{"compound": "AsTa (001)", "space_group": "I4₁md", "system": "top layer As, then Ta and, on the other side, top layer Ta, then As", "method": "DFT (r2SCAN)", "surface energy γ̄ (mean of top and bottom surfaces) [J/m2]": 2.32, "mean direction-averaged surface stress (tensile positive) [N/m]": 1.5}
{"compound": "Ag₄O₄Si", "space_group": "P4₂/n", "system": "carbon incorporated on the oxygen sublattice", "method": "hybrid DFT (HSE06)", "(1+/2+) thermodynamic transition level above the valence band edge [eV]": 0.26, "(1+/2+) thermodynamic transition level below the conduction band edge [eV]": 1.59, "(0/1+) thermodynamic transition level above the valence band edge [eV]": 0.54, "(0/1+) thermodynamic transition level below the conduction band edge [eV]": 1.31, "(1−/0) thermodynamic transition level above the valence band edge [eV]": 1.31, "(1−/0) thermodynamic transition level below the conduction band edge [eV]": 0.54}
{"compound": "F₅KLiY", "space_group": "P2₁/c", "system": "interstitial hydrogen atom, at the defect's most favorable μ limit", "method": "r²SCAN with HSE06 band edges", "formation energy at the VBM for charge state +1 [eV]": -3.50, "formation energy at the VBM for charge state 0 [eV]": 3.37, "formation energy at the VBM for charge state -1 [eV]": 8.85}
{"compound": "rock-salt SrSe", "space_group": "Fm-3m", "system": "interstitial Se", "method": "r²SCAN+rVV10 with HSE06 band edges", "no. of unpaired e⁻ (charge +2)": 0.00, "no. of unpaired e⁻ (charge +1)": 1, "no. of unpaired e⁻ (charge 0)": 0.00, "no. of unpaired e⁻ (charge -2)": 0.00}